| formula | space group | case | functional | remark | result |
|---|---|---|---|---|---|
| Sr3Ga8 | Immm | (110) surface | r²SCAN | - | surface formation energy 0.89 J m-2 |
| Ba3GaN3 | P6_3/m, no. 176 | - | HSE06 | - | κ_L along the highest-κ_L direction (BTE, HSE06, 300 K) 3.19 W/m·K; κ_L enhancement of the isotopically pure crystal over natural abundance at 300 K in HSE06 0.4 % |
| Ag3Sb | Pmmn, no. 59 | (021) face | r²SCAN | - | surface formation energy 0.61 J m-2 |
| Dy6Ni2Sn | Immm, no. 71 | - | r2SCAN, for the best-conducting or the mean polarisation | above a zero of ε1 at 0.95 eV that is too damped to count | first plasmon energy E_p (best-conducting or mean polarisation) 13.25 eV |
| MgAuZn | Cmcm | - | r²SCAN | - | v_F (rms) 10.71 10⁵ m/s; a-axis plasma energy ħω_p 7.97 eV; b-axis plasma frequency 5.30 eV; c-axis plasma energy ħω_p 7.47 eV |
| Zr8SnSi7 | P-1 | - | r²SCAN | - | formation energy -0.89 eV atom⁻¹ |
| BaAg3Al5 | Cmcm | - | r2SCAN with the coupling to phonons | - | r2SCAN Sommerfeld coefficient 9.91 mJ/(mol K²) |
| Ni3Te2 | P2_1/m, no. 11 | - | r2SCAN+rVV10, for the best-conducting or the mean polarisation | above a zero of ε1 at 2.59 eV that is too damped to count | first plasmon energy E_p (best-conducting or mean polarisation) 17.45 eV |